Simulation summary

* amorphous lanthanum tantalum oxide (Ta/(La+Ta) = 0.5): DFT (r2SCAN) (remark: a learned potential made the glass) static k value 20.7
* amorphous hafnium zirconium silicon oxide (Hf0.58Zr0.36Si0.06O2): DFT (r2SCAN) (remark: a learned potential made the glass) static k value 20.2
* amorphous aluminum silicon oxide (Si/(Al+Si) = 0.3): DFT (r2SCAN) (remark: a learned potential made the glass) static k value 9.24